amorphous-phase InGaZnO₄, O atom (bonded to 1 In, 1 Ga and 1 Zn; 3.96 Å from the defect) at interstitial H (charge +1; as a hydroxyl; nearest metals Zn at 2.3 Å, Zn at 2.6 Å, Zn at 2.6 Å, Zn at 2.7 Å and Ga at 2.8 Å) by r2SCAN meta-GGA (remark: not checked against measurements; a learned potential made the glass; without the cell's charged background, about 0.2 eV higher per unit of positive charge; with the core hole its sign may differ) → initial-state chemical shift of the O 1s binding energy from its mean in the defect-free film -0.64 eV, initial-state contribution to the O 1s binding energy shift, referenced to the same atom with no defect present 0.09 eV